Calculated properties

[r2SCAN+rVV10] α-cristobalite SiO2(101) slab bearing 4.9 single silanols (≡Si-OH) per square nanometer of surface, band of the antisymmetric deformation of CH3 bonded to N (11 modes per cell) at the reacting site after the step Hf-O-H* + Zr(NMe2)4 → Hf-O-Zr(NMe2)3* + HNMe2 (earlier: HfCl4 binds at O-H and loses Cl as HCl, then H2O replaces the grafted group's Cl with OH, releasing HCl (three times)), 1.6 nm² cell (remark: not checked against measurements; the product may have lower forms): IR intensity per cell with the field normal to the surface = 29 km/mol